First-principles data

At the PET-OMAD-S+D3(BJ) (machine-learned potential) level, tetragonal SrHfSb2Te2 (P4mm, #99) (-0.75% (100) biaxial strain) shows a lowest optical phonon at the zone centre (negative if imaginary) of 57.96 cm⁻¹.
At the revPBE level, tetragonal W2ReO9 (P4/mmm, #123) shows a density of states within about 0.4 eV of the Fermi level of 0.141 states/eV per atom.
According to PBEsol, HfZr7N8 (C2/m) has a volume of 11.7 Å³ per atom.
According to MACE-MPA-0 (machine-learned potential), rhombohedral ordered OsGe0.25Si0.75 (R3, #146) (+3% (11-20) biaxial strain) has a volume of 14.6 Å³ per atom.